DFT results

formula & case & functional & remark & activation barrier (from the adsorbed state) [eV] \\
\hline
amorphous Al2O3 with 7.2 OH/nm² & reaction O-H* + WOCl4 → O-WOCl3* + HCl, 1.11 nm² cell & ωB97M-V//r2SCAN+rVV10 & r2SCAN+rVV10 missed its lab check on barriers; a higher saddle may lie on the way; includes a surface proton's move; one patch of a glass that a learned potential made; other bonds change too; the slab has a lower form & 0.53 \\